Simulation summary

With DFT (r2SCAN), we obtain for Cr₄Al₃Mg₄BiS₁₆ (P2/m) a K0 of 82 GPa. With DFT (r2SCAN), we obtain for NiTe7Se8O32 (P1) a K0 of 32 GPa.